Computed values

We ran rev-vdW-DF2//r²SCAN+rVV10 on the reaction Ga* + 3 F* + Hacac(g) → Ga vacancy + GaF2(acac)(g) + HF(g) at a top Ga atom (originally bonded to 5 F) on GaF3(01-12) surface at its five-coordinated site (lateral cell area of 2.01 nm²) (remark: r2SCAN+rVV10 missed its lab check on which materials etch) and found that its ΔE_overall per atom removed is 2.82 eV.